compound  method  remark  result
the reaction CH3C(CH2)CH3* → CH3C(CH)CH3* + H* on Ru(10-15)  r2SCAN+rVV10//rev-vdW-DF2  the same calculation in rev-vdW-DF2 missed its lab check  activation barrier from the adsorbed reactant 0.60 eV; energy of the transition state relative to the gas-phase reactant -1.50 eV
Al(CH3CH(CH3)O)I2(ad) → AlI2(ad) + CH3CH(CH3)O(ad) on γ-TiAl(110) (Al termination)  optB88-vdW//rev-vdW-DF2  the same calculation in rev-vdW-DF2 missed its lab check  activation barrier from the adsorbed reactant 0.80 eV; energy of the transition state relative to the gas-phase reactant -2.08 eV
reaction Mo(CH3NCH2)* → Mo* + CH3NCH2* on Si-terminated hexagonal MoSi2(10-11)  rev-vdW-DF2  this method missed its lab check; the surface itself rearranges  activation barrier from the adsorbed reactant 1.06 eV
elementary step SiHF3* + * → SiF3* + H* on Mo(321)  r2SCAN+rVV10//rev-vdW-DF2  the same calculation in rev-vdW-DF2 missed its lab check; the path may rise further; it probably has a faster way to split; only an estimate, as no saddle converged  activation barrier from the adsorbed reactant 0.19 eV; energy of the transition state relative to the gas-phase reactant -0.37 eV
the reaction SiH2Cl* → SiH2* + Cl* on Si-terminated NiSi2(111)  r2SCAN+rVV10//rev-vdW-DF2  the same calculation in rev-vdW-DF2 missed its lab check  activation barrier from the adsorbed reactant 0.75 eV
SiCl3OCH(CH3)2* → SiCl2OCH(CH3)2* + Cl* on the Si/Ti-terminated C54-TiSi2(131) surface (lattice parameters a < b < c)  optB88-vdW//rev-vdW-DF2  the same calculation in rev-vdW-DF2 missed its lab check  activation barrier from the adsorbed reactant 0.13 eV; energy of the transition state relative to the gas-phase reactant -1.21 eV
reaction SiHOC(CH3)(CHC(CH3)(O))* → SiOC(CH3)(CHC(CH3)(O))* + H* on Ni/Si-terminated NiSi(010) (axes b < a < c)  RPBE//rev-vdW-DF2  -  activation barrier from the adsorbed reactant 0.23 eV
the reaction Sc(CH3NC(CH3)NCH2)Cp2* → ScCp2* + CH3NC(CH3)NCH2* on Al/Sc-terminated Al3Sc(111)  r2SCAN+rVV10//rev-vdW-DF2  the same calculation in rev-vdW-DF2 missed its lab check; the barrier may be far too high, as the path may not begin at the reactant's lowest pose  activation barrier from the adsorbed reactant 0.44 eV
OSiO* dissociation to SiO* + O* on the RhAl(110) surface exposing both Al and Rh  rev-vdW-DF2  this method missed its lab check  activation barrier from the adsorbed reactant 0.91 eV
elementary step AlHCl* + * → AlH* + Cl* on Rh(111)  rev-vdW-DF2  this method missed its lab check; a bond is so stretched that an adsorbate may be little more than its pieces; the barrier may be far too high, as the path may not begin at the reactant's lowest pose  activation barrier from the adsorbed reactant 0.96 eV
elementary step CHCH2CH2C* + * → CCH2CH2C* + H* on Ir(111)  r2SCAN+rVV10//rev-vdW-DF2  the same calculation in rev-vdW-DF2 missed its lab check; the saddle has no imaginary mode on a rigid slab; the top lies below the separated reactants or products  activation barrier from the adsorbed reactant -0.04 eV
CH3C(CH2)NH2* dissociation to CH3C(CH)NH2* + H* on the NiAl(110) surface exposing both Al and Ni  rev-vdW-DF2  this method missed its lab check  activation barrier from the adsorbed reactant 0.68 eV; energy of the transition state relative to the gas-phase reactant -0.23 eV
CH3N(CH2)CH3* dissociation to CH3N(CH)CH3* + H* on the CoAl(110) surface exposing both Al and Co  r2SCAN+rVV10//rev-vdW-DF2  the same calculation in rev-vdW-DF2 missed its lab check; the slab's lower magnetic state isn't used  activation barrier from the adsorbed reactant 0.25 eV